Crystal & Case & Method & Remark & In 1s XPS binding energy shift (initial-state approximation) referenced to the mean of all In sites in the defect-free film [eV] & Initial-state indium 1s core-electron binding energy minus that of the same atom without the defect [eV] \\
\hline
amorphous InGaZnO4 of low density (4.75 g/cm³) & In atom (with a share of the trapped electrons; neighbours O at 2.13, 2.13 and 2.22 Å; nearest metal Zn at 2.64 Å; 1.95 Å from the defect) at an O vacancy holding one H (charge -1; as H on metal; the missing O was bonded to 1 In, 1 Ga and 1 Zn; nearest metals In at 2.0 Å, Zn at 2.0 Å, Ga at 2.0 Å, Ga at 3.0 Å and Zn at 3.7 Å) & DFT (r2SCAN) & not checked against measurements; a learned potential made the glass; it may ionize in a larger cell; metals trap two of the electrons, and in HSE06 such forms are almost never as stable as charge +1; without the cell's charged background, about 0.2 eV higher per unit of positive charge; with the core hole its sign may differ & -0.38 & -0.48 \\